With PBEsol, we obtain for a (110) slab of BaSn2Te3 (Pmc21, No. 26) (4.1 Å film) an E_vac − E_VBM of 4.77 eV.

With r²SCAN, we obtain for Ca3P3S2TeY3 (Cm, No. 8) a formation energy per atom of -1.98 eV atom⁻¹.

Calculations on the (10-11) surface of PtAg2 (P-3m1) (11.4 Å film) with MGGAC yield a work function Φ of 4.54 eV.

With HSE06@PBE, we obtain for a (100) slab of MgS3Zn2 (I-4m2, No. 119) (3.8 Å film) a theoretical direct gap E_g,dir of 4.114 eV.

With GAM, we obtain for the (110) surface of Cs2Ni3S4 (Fmmm) (10.1 Å film) a magnetic moment of 0.11 μ_B/atom.

With HSE06, we obtain for Mg3CoF8 (C2/m) a largest single-site spin moment (m_max) of 2.630 μB.

Calculations on a neutral Sc-on-Ni antisite in ScCo2NiC (P4/mmm) (30-atom cell) with HSE06 yield a density of states N(E) averaged over approximately E_F ± 0.4 eV of 0.253 states/eV per atom.

Calculations on MgLaAg (P-62m) with PBEsol yield a mean atomic volume of 25.1 Å³/atom.

With mBEEF, we obtain for a substitutional Si impurity at the C site (site 2 of 4) in C7Mo5W2 (P-6m2, No. 187) (4.76% Si) a density of states N(E) averaged over approximately E_F ± 0.4 eV of 0.229 states/eV per atom.

With LDA, we obtain for a neutral missing Pb atom in CdPb2Se4Sn (R-3m, No. 166) (32-atom cell, from the pure elements) (remark: doubtful: it includes the strain energy of another functional's geometry) an energy of formation of 1.68 eV.

Calculations on LaScTiIr2 (I-4m2) with r²SCAN yield a formation energy per atom of -0.86 eV atom⁻¹.

Calculations on the (100) surface of Pt2NiCu3 (C2/m) (7.8 Å film) with r²SCAN yield a surface energy γ of 2.09 J/m2.